LAK on r2SCAN geometries predicts that an O atom (bonded to 2 In and 2 Zn; 3.33 Å from the defect) at an O vacancy holding one H (charge +1; as H on metal; the missing O was bonded to 3 In and 1 Zn; nearest metals Zn at 2.0 Å, In at 2.2 Å, In at 2.5 Å, In at 2.5 Å and In at 3.6 Å) in amorphous 3:1:2 indium-gallium-zinc oxide (remark: such values missed their lab check; a learned potential made the glass) has a C_Q(¹⁷O) of -2.44 MHz.
HSE06 on r2SCAN geometries gives an O atom (bonded to 2 Ga and 2 Zn at 1.89 to 2.30 Å) in non-crystalline InGaZnO₄ formed by cooling at 3 kelvin per picosecond (defect-free quenched configuration #5) (remark: such values missed their lab check; a learned potential made the glass) a C_Q(¹⁷O) of 3.50 MHz.
LAK on r2SCAN geometries predicts that an O atom (bonded to 1 In and 3 Zn; 3.78 Å from the defect) at interstitial H (charge -1; as H on metal; nearest metals In at 1.8 Å, In at 2.3 Å, In at 2.4 Å, Zn at 2.7 Å and In at 3.4 Å) in amorphous 5:1:3 indium-gallium-zinc oxide (remark: such values missed their lab check; a learned potential made the glass; usually not the lowest form at this charge; includes a lasting rearrangement of the glass) has a C_Q(¹⁷O) of 2.36 MHz.
r2SCAN gives an O atom (neighbours Ga at 1.90 Å (which has 4 O), Ga at 1.93 Å (4 O), Ga at 1.99 Å (4 O); 2.31 Å from the defect) at an O vacancy holding one H (charge +1; as H on metal; the missing O was bonded to 3 Ga; nearest metals Ga at 1.7 Å, Ga at 2.0 Å, Ga at 2.0 Å, Ga at 2.9 Å and Ga at 3.1 Å) in Ga₂O₃ in the amorphous phase (remark: such values missed their lab check; a learned potential made the glass; the sign means little, as η is near 1) a C_Q(¹⁷O) of 4.26 MHz and a quadrupolar asymmetry of 0.98.
r2SCAN predicts that an O atom (bonded to 1 In and 3 Zn; 2.87 Å from the defect) at interstitial H (charge -1; as a hydroxyl; nearest metals Zn at 2.7 Å, Ga at 2.7 Å, Zn at 2.7 Å, In at 2.8 Å and In at 3.0 Å) in amorphous 4:2:3 indium-gallium-zinc oxide (remark: such values missed their lab check; a learned potential made the glass; metals trap two of the electrons, and in HSE06 such forms are almost never as stable as charge +1; includes a lasting rearrangement of the glass) has a C_Q(¹⁷O) of 2.25 MHz and a quadrupolar asymmetry of 0.68.
LAK on r2SCAN geometries predicts that an O atom (bonded to 4 In; 3.77 Å from the defect) at interstitial H (charge +1; as a hydroxyl; nearest metals In at 2.9 Å, In at 2.9 Å, In at 2.9 Å, In at 3.1 Å and In at 3.1 Å) in amorphous In2O3 (remark: such values missed their lab check; a learned potential made the glass) has a C_Q(¹⁷O) of 0.98 MHz.
r2SCAN predicts that an O atom (bonded to 3 In and 1 Zn; to 2 In and 2 Zn without the defect; 2.79 Å from the defect) at an O vacancy holding one H (charge -1; as H on metal; the missing O was bonded to 1 In, 2 Ga and 1 Zn; nearest metals Ga at 1.3 Å, In at 1.7 Å, Zn at 2.7 Å, Ga at 3.1 Å and Zn at 3.3 Å) in amorphous 2:1:3 indium-gallium-zinc oxide (remark: such values missed their lab check; a learned potential made the glass; metals trap two of the electrons, and in HSE06 such forms are almost never as stable as charge +1) has a C_Q(¹⁷O) of 2.58 MHz and a quadrupolar asymmetry of 0.49.
HSE06 on r2SCAN geometries predicts that an O atom (bonded to 1 Ga and 3 Zn; 2.76 Å from the defect) at an O vacancy holding one H (charge -1; as H on metal; the missing O was bonded to 1 In, 1 Ga and 1 Zn; nearest metals Ga at 1.6 Å, In at 2.2 Å, Zn at 2.9 Å, In at 3.3 Å and In at 3.5 Å) in amorphous 5:1:6 indium-gallium-zinc oxide (remark: such values missed their lab check; a learned potential made the glass; it may ionize in a larger cell; metals trap two of the electrons, and in HSE06 such forms are almost never as stable as charge +1) has a C_Q(¹⁷O) of 3.85 MHz.
HSE06 on r2SCAN geometries predicts that an O atom (bonded to 2 Ga and 1 Zn; to 1 In, 1 Ga and 1 Zn without the defect; 2.27 Å from the defect) at an O vacancy holding two H (charge +2; as one H on metal and a hydroxyl; the missing O was bonded to 1 In, 1 Ga and 2 Zn; nearest metals In at 1.8 Å, Zn at 2.0 Å, Zn at 2.2 Å, Ga at 2.4 Å and Zn at 3.6 Å) in amorphous In-Ga-Zn oxide (In:Ga:Zn = 2:1:1) (remark: such values missed their lab check; a learned potential made the glass) has a C_Q(¹⁷O) of 4.07 MHz.
HSE06 on r2SCAN geometries predicts that an O atom (neighbours In at 2.10 Å (which has 6 O), In at 2.13 Å (5 O), In at 2.20 Å (6 O), In at 2.48 Å (6 O); 2.49 Å from the defect) at interstitial H (charge -1; as H on metal; nearest metals In at 1.8 Å, In at 2.0 Å, Ga at 2.8 Å, In at 3.0 Å and Ga at 3.7 Å) in amorphous In-Ga mixed oxide with a molar In-to-Ga ratio of 3:1 (remark: such values missed their lab check; a learned potential made the glass; usually not the lowest form at this charge) has a C_Q(¹⁷O) of 3.40 MHz and a quadrupolar asymmetry of 0.66.
r2SCAN predicts that an O atom (bonded to 3 In and 1 Ga; to 3 In without the defect; 3.05 Å from the defect) at interstitial H (charge +1; as a hydroxyl; nearest metals Ga at 2.3 Å, Zn at 2.5 Å, Zn at 2.9 Å, In at 3.0 Å and In at 3.1 Å) in amorphous 2:2:1 indium-gallium-zinc oxide (remark: such values missed their lab check; a learned potential made the glass) has a C_Q(¹⁷O) of -1.41 MHz and a quadrupolar asymmetry of 0.35.
LAK on r2SCAN geometries predicts that an O atom (bonded to 1 In and 3 Zn; 3.10 Å from the defect) at an O vacancy holding one H (charge +1; as H on metal; the missing O was bonded to 1 In and 3 Zn; nearest metals Zn at 1.9 Å, In at 1.9 Å, Zn at 2.1 Å, Zn at 2.6 Å and Zn at 3.3 Å) in amorphous In-Zn mixed oxide with a molar In-to-Zn ratio of 1:1 (remark: such values missed their lab check; a learned potential made the glass) has a C_Q(¹⁷O) of -1.30 MHz.
r2SCAN predicts that an O atom (bonded to 2 Ga and 1 Zn; 3.34 Å from the defect) at an O vacancy (charge 0; the missing O was bonded to 2 Ga and 1 Zn; nearest metals Ga at 1.5 Å, Ga at 1.7 Å, Zn at 2.2 Å, Ga at 3.2 Å and Ga at 3.3 Å) in amorphous Ga-Zn mixed oxide with a molar Ga-to-Zn ratio of 2:1 (remark: such values missed their lab check; a learned potential made the glass; the sign means little, as η is near 1) has a C_Q(¹⁷O) of -3.46 MHz and a quadrupolar asymmetry of 1.
LAK on r2SCAN geometries predicts that an O atom (neighbours Ga at 1.82 Å (which has 4 O), Zn at 1.94 Å (4 O), In at 2.13 Å (5 O); 2.5 Å from the defect) at interstitial H (charge -1; as H on metal; nearest metals Zn at 1.7 Å, In at 1.9 Å, Zn at 2.5 Å, Ga at 3.0 Å and In at 3.1 Å) in amorphous In-Ga-Zn oxide (In:Ga:Zn = 3:1:1) (remark: such values missed their lab check; a learned potential made the glass; usually not the lowest form at this charge) has a C_Q(¹⁷O) of 4.68 MHz and a quadrupolar asymmetry of 0.15.
HSE06 on r2SCAN geometries predicts that an O atom (neighbours Ga at 1.81 Å (which has 4 O), In at 2.11 Å (5 O), In at 2.16 Å (5 O); 2.63 Å from the defect) at interstitial H (charge -1; as H on metal; nearest metals In at 1.8 Å, In at 2.0 Å, In at 3.0 Å, Ga at 3.0 Å and Zn at 3.2 Å) in amorphous 2:1:2 indium-gallium-zinc oxide (remark: such values missed their lab check; a learned potential made the glass; usually not the lowest form at this charge) has a C_Q(¹⁷O) of 4.41 MHz and a quadrupolar asymmetry of 0.47.
r2SCAN with semicore states predicts that an O atom (bonded to 4 In at 2.11 to 2.32 Å) in amorphous In-Zn mixed oxide with a molar In-to-Zn ratio of 5:1 (defect-free quenched configuration #2) (remark: such values missed their lab check; a learned potential made the glass; the sign means little, as η is near 1) has a C_Q(¹⁷O) of -1.64 MHz.
HSE06 on r2SCAN geometries predicts that an O atom (bonded to 1 Ga and 2 Zn; 3.77 Å from the defect) at interstitial H (charge -1; as a hydroxyl; nearest metals Zn at 2.4 Å, Zn at 2.4 Å, Zn at 2.6 Å, Zn at 2.6 Å and Zn at 2.7 Å) in amorphous Ga-Zn oxide (Ga:Zn = 1:5) (remark: such values missed their lab check; a learned potential made the glass; metals trap two of the electrons, and in HSE06 such forms are almost never as stable as charge +1; includes a lasting rearrangement of the glass) has a C_Q(¹⁷O) of 4.86 MHz.
LAK on r2SCAN geometries predicts that an O atom (neighbours Zn at 1.85 Å (which has 3 O), Zn at 1.90 Å (4 O), Zn at 1.94 Å (4 O); 2.81 Å from the defect) at an O vacancy (charge 0; the missing O was bonded to 1 In, 1 Ga and 1 Zn; nearest metals Ga at 1.7 Å, In at 1.8 Å, Zn at 2.5 Å, Zn at 3.3 Å and Zn at 3.5 Å) in amorphous In-Ga-Zn oxide (In:Ga:Zn = 1:3:6) (remark: such values missed their lab check; a learned potential made the glass) has a C_Q(¹⁷O) of 4.16 MHz and a quadrupolar asymmetry of 0.63.
r2SCAN with semicore states predicts that an O atom (bonded to 3 Ga at 1.84 to 1.89 Å) in amorphous Ga-Zn oxide (Ga:Zn = 1:1) (defect-free, quenched sample 2) (remark: such values missed their lab check; a learned potential made the glass) has a C_Q(¹⁷O) of 6.14 MHz.
HSE06 on r2SCAN geometries predicts that an O atom (bonded to 4 In; 3.07 Å from the defect) at interstitial H (charge -1; as H on metal; nearest metals In at 1.9 Å, In at 2.2 Å, In at 2.5 Å, In at 3.4 Å and In at 3.6 Å) in amorphous 10:1:1 indium-gallium-zinc oxide (remark: such values missed their lab check; a learned potential made the glass; usually not the lowest form at this charge; includes a lasting rearrangement of the glass; the sign means little, as η is near 1) has a C_Q(¹⁷O) of -2.24 MHz.
HSE06 on r2SCAN geometries gives an O atom (bonded to 1 In and 3 Zn; 2.73 Å from the defect) at an O vacancy holding two H (charge 0; as two H on metals; the missing O was bonded to 2 In and 2 Zn; nearest metals In at 2.1 Å, Zn at 2.2 Å, Zn at 2.3 Å, In at 2.3 Å and Zn at 3.3 Å) in amorphous In-Zn mixed oxide with a molar In-to-Zn ratio of 2:1 (remark: such values missed their lab check; a learned potential made the glass) a C_Q(¹⁷O) of -0.89 MHz.
HSE06 on r2SCAN geometries predicts that an O atom (bonded to 2 In and 2 Ga; 3.09 Å from the defect) at an O vacancy (charge 0; the missing O was bonded to 1 In and 2 Ga; nearest metals Ga at 1.6 Å, In at 2.2 Å, Ga at 3.1 Å, Ga at 3.7 Å and In at 3.8 Å) in amorphous In-Ga mixed oxide with a molar In-to-Ga ratio of 1:1 (remark: such values missed their lab check; a learned potential made the glass) has a C_Q(¹⁷O) of 2.69 MHz.
r2SCAN with semicore states gives an O atom (bonded to 3 Ga at 1.80 to 1.96 Å) in amorphous 3:2:1 indium-gallium-zinc oxide (defect-free quenched configuration #2) (remark: such values missed their lab check; a learned potential made the glass) a C_Q(¹⁷O) of 4.54 MHz.
HSE06 on r2SCAN geometries predicts that an O atom (bonded to 2 Ga and 1 Zn; 2.95 Å from the defect) at an O vacancy (charge +2; the missing O was bonded to 1 Ga and 2 Zn; nearest metals Zn at 2.4 Å, Zn at 2.5 Å, Ga at 3.0 Å, Zn at 3.6 Å and Zn at 3.6 Å) in amorphous In-Ga-Zn oxide (In:Ga:Zn = 1:1:2) (remark: such values missed their lab check; a learned potential made the glass) has a C_Q(¹⁷O) of 4.18 MHz.
HSE06 on r2SCAN geometries predicts that an O atom (bonded to 1 Ga and 3 Zn at 1.85 to 2.05 Å) in amorphous 1:1:4 indium-gallium-zinc oxide (defect-free quenched configuration #1) (remark: such values missed their lab check; a learned potential made the glass) has a C_Q(¹⁷O) of -2.49 MHz.
LAK on r2SCAN geometries gives an O atom (bonded to 4 Zn; to 2 In and 3 Zn without the defect; 3.81 Å from the defect) at an O vacancy (charge +2; the missing O was bonded to 4 In; nearest metals In at 2.1 Å, In at 2.2 Å, In at 2.4 Å, In at 2.8 Å and Zn at 3.0 Å) in amorphous In-Zn oxide (In:Zn = 1:2) (remark: such values missed their lab check; a learned potential made the glass; includes a lasting rearrangement of the glass; the sign means little, as η is near 1) a C_Q(¹⁷O) of -2.43 MHz.
r2SCAN predicts that an O atom (bonded to 2 In and 2 Zn; 3.41 Å from the defect) at an O vacancy (charge +2; the missing O was bonded to 4 In; nearest metals In at 2.2 Å, In at 2.5 Å, In at 2.6 Å, In at 2.6 Å and Zn at 2.9 Å) in amorphous In-Zn mixed oxide with a molar In-to-Zn ratio of 1:3 (remark: such values missed their lab check; a learned potential made the glass) has a C_Q(¹⁷O) of -3.02 MHz and a quadrupolar asymmetry of 0.49.
LAK on r2SCAN geometries predicts that an O atom (bonded to 1 In, 1 Ga and 1 Zn; 2.74 Å from the defect) at an O vacancy (charge +2; the missing O was bonded to 1 In, 2 Ga and 1 Zn; nearest metals Ga at 1.9 Å, Ga at 2.2 Å, Zn at 2.3 Å, In at 2.7 Å and Ga at 3.0 Å) in amorphous 2:3:1 indium-gallium-zinc oxide (remark: such values missed their lab check; a learned potential made the glass) has a C_Q(¹⁷O) of 5.61 MHz.
LAK on r2SCAN geometries predicts that an O atom (bonded to 3 In and 1 Ga; 2.98 Å from the defect) at an O vacancy holding two H (charge 0; as two H on metals; the missing O was bonded to 4 In; nearest metals In at 2.1 Å, In at 2.2 Å, In at 2.6 Å, In at 2.6 Å and In at 3.5 Å) in amorphous In-Ga mixed oxide with a molar In-to-Ga ratio of 2:1 (remark: such values missed their lab check; a learned potential made the glass) has a C_Q(¹⁷O) of 1.86 MHz.
HSE06 on r2SCAN geometries predicts that an O atom (bonded to 4 Zn; 3.42 Å from the defect) at interstitial H (charge +1; as a hydroxyl; nearest metals Zn at 2.5 Å, Zn at 2.5 Å, Zn at 2.7 Å, Zn at 2.9 Å and Zn at 3.2 Å) in amorphous Ga-Zn oxide (Ga:Zn = 1:2) (remark: such values missed their lab check; a learned potential made the glass; includes a lasting rearrangement of the glass) has a C_Q(¹⁷O) of 5.21 MHz.